amorphous In2O3 (a-In2O3), In atom (bonded to 4 O; to 5 O without the defect; 2.58 Å from the defect) at an O vacancy holding one H (charge +1; as H on metal; the missing O was bonded to 4 In; nearest metals In at 2.0 Å, In at 2.5 Å, In at 2.6 Å, In at 3.0 Å and In at 3.7 Å) by r2SCAN (remark: not checked against measurements; a learned potential made the glass; without the cell's charged background, about 0.2 eV higher per unit of positive charge; with the core hole its sign may differ) → initial-state In 1s core-level binding energy shift relative to the In average in the defect-free film 0.57 eV, initial-state indium 1s core-electron binding energy minus that of the same atom without the defect 0.19 eV
amorphous InGaZnO4 (a-InGaZnO4), In atom (bonded to 6 O; 3.70 Å from the defect) at an O vacancy holding one H (charge +1; as H on metal; the missing O was bonded to 1 In, 1 Ga and 2 Zn; nearest metals Ga at 1.9 Å, In at 2.3 Å, Zn at 2.6 Å, Zn at 3.1 Å and In at 3.6 Å) by r2SCAN (remark: not checked against measurements; a learned potential made the glass; includes a lasting rearrangement of the glass; without the cell's charged background, about 0.2 eV higher per unit of positive charge; with the core hole its sign may differ) → initial-state In 1s core-level binding energy shift relative to the In average in the defect-free film -0.59 eV, initial-state indium 1s core-electron binding energy minus that of the same atom without the defect -0.34 eV
a-In–Ga–Zn–O with cation ratio In:Ga:Zn = 4:2:3, In atom (bonded to 5 O; to 6 O without the defect; 2.44 Å from the defect) at an O vacancy (charge +2; the missing O was bonded to 2 In and 1 Zn; nearest metals Zn at 2.0 Å, In at 2.4 Å, In at 2.6 Å, In at 3.1 Å and Zn at 3.1 Å) by r2SCAN (remark: not checked against measurements; a learned potential made the glass; without the cell's charged background, about 0.2 eV higher per unit of positive charge; with the core hole its sign may differ) → initial-state In 1s core-level binding energy shift relative to the In average in the defect-free film 0.31 eV, initial-state indium 1s core-electron binding energy minus that of the same atom without the defect 0.24 eV
a-In–Ga–Zn–O with cation ratio In:Ga:Zn = 10:1:1, In atom (bonded to 5 O; 3.83 Å from the defect) at an O vacancy holding two H (charge 0; as two H on metals; the missing O was bonded to 3 In; nearest metals In at 1.7 Å, In at 2.3 Å, In at 2.3 Å, In at 3.1 Å and In at 3.6 Å) by r2SCAN (remark: not checked against measurements; a learned potential made the glass; with the core hole its sign may differ) → initial-state In 1s core-level binding energy shift relative to the In average in the defect-free film 0.46 eV, initial-state indium 1s core-electron binding energy minus that of the same atom without the defect 0.03 eV
a-In–Ga–Zn–O with cation ratio In:Ga:Zn = 2:1:1, In atom (bonded to 5 O; 2.94 Å from the defect) at interstitial H (charge -1; as H on metal; nearest metals In at 1.8 Å, Zn at 2.0 Å, In at 2.8 Å, In at 2.9 Å and Ga at 2.9 Å) by r2SCAN (remark: not checked against measurements; a learned potential made the glass; usually not the lowest form at this charge; without the cell's charged background, about 0.2 eV higher per unit of positive charge; with the core hole its sign may differ) → initial-state In 1s core-level binding energy shift relative to the In average in the defect-free film 0.10 eV, initial-state indium 1s core-electron binding energy minus that of the same atom without the defect -0.19 eV
a-In–Ga–Zn–O with cation ratio In:Ga:Zn = 4:1:1, In atom (bonded to 5 O and 1 H; to 5 O without the defect; 2.07 Å from the defect) at interstitial H (charge -1; as H on metal; nearest metals Zn at 1.7 Å, In at 2.1 Å, Ga at 2.2 Å, In at 3.2 Å and In at 3.7 Å) by r2SCAN (remark: not checked against measurements; a learned potential made the glass; usually not the lowest form at this charge; includes a lasting rearrangement of the glass; without the cell's charged background, about 0.2 eV higher per unit of positive charge; with the core hole its sign may differ) → initial-state In 1s core-level binding energy shift relative to the In average in the defect-free film 0.27 eV, initial-state indium 1s core-electron binding energy minus that of the same atom without the defect 0.27 eV
amorphous In-Ga oxide (In:Ga = 1:2), In atom (bonded to 5 O; 3.85 Å from the defect) at an O vacancy (charge +2; the missing O was bonded to 4 Ga; nearest metals Ga at 2.1 Å, Ga at 2.1 Å, Ga at 2.1 Å, Ga at 2.2 Å and Ga at 3.3 Å) by r2SCAN (remark: not checked against measurements; a learned potential made the glass; without the cell's charged background, about 0.2 eV higher per unit of positive charge; with the core hole its sign may differ) → initial-state In 1s core-level binding energy shift relative to the In average in the defect-free film -0.22 eV, initial-state indium 1s core-electron binding energy minus that of the same atom without the defect -0.18 eV
a-In–Ga–Zn–O with cation ratio In:Ga:Zn = 1:3:2, In atom (with a share of the trapped electrons; neighbours O at 2.07, 2.20, 2.28 and 2.44 Å; nearest metal Ga at 2.57 Å; 2.84 Å from the defect) at interstitial H (charge -1; as a hydroxyl; nearest metals Ga at 2.4 Å, Ga at 2.5 Å, Zn at 2.6 Å, Zn at 2.7 Å and In at 2.8 Å) by r2SCAN (remark: not checked against measurements; a learned potential made the glass; metals trap two of the electrons, and in HSE06 such forms are almost never as stable as charge +1; without the cell's charged background, about 0.2 eV higher per unit of positive charge; with the core hole its sign may differ) → initial-state In 1s core-level binding energy shift relative to the In average in the defect-free film 0.24 eV, initial-state indium 1s core-electron binding energy minus that of the same atom without the defect 0.27 eV
a-In–Ga–Zn–O with cation ratio In:Ga:Zn = 5:1:3, In atom (bonded to 6 O; 2.80 Å from the defect) at interstitial H (charge -1; as a hydroxyl; nearest metals Zn at 2.7 Å, In at 2.8 Å, In at 2.8 Å, In at 2.8 Å and Zn at 2.9 Å) by r2SCAN (remark: not checked against measurements; a learned potential made the glass; it may ionize in a larger cell; metals trap two of the electrons, and in HSE06 such forms are almost never as stable as charge +1; includes a lasting rearrangement of the glass; without the cell's charged background, about 0.2 eV higher per unit of positive charge; with the core hole its sign may differ) → initial-state In 1s core-level binding energy shift relative to the In average in the defect-free film -0.10 eV, initial-state indium 1s core-electron binding energy minus that of the same atom without the defect 0.13 eV
a-In–Ga–Zn–O with cation ratio In:Ga:Zn = 3:1:2, In atom (bonded to 5 O; 2.89 Å from the defect) at interstitial H (charge -1; as a hydroxyl; nearest metals Zn at 2.4 Å, Zn at 2.4 Å, Zn at 2.5 Å, In at 2.8 Å and In at 2.9 Å) by r2SCAN (remark: not checked against measurements; a learned potential made the glass; metals trap two of the electrons, and in HSE06 such forms are almost never as stable as charge +1; without the cell's charged background, about 0.2 eV higher per unit of positive charge; with the core hole its sign may differ) → initial-state In 1s core-level binding energy shift relative to the In average in the defect-free film 0.00 eV, initial-state indium 1s core-electron binding energy minus that of the same atom without the defect -0.36 eV